Computed values

| formula | symmetry | theory | remark | energy of mixing ΔE_mix (reference states: Sc5GeSe5 and Sc5GeS5, both in space group C2/m) [meV per atom] |
|---|---|---|---|---|
| Sc5GeSe3S2 | Cm | DFT (LDA) | doubtful: it includes the strain energy of another functional's geometry | 6.117 |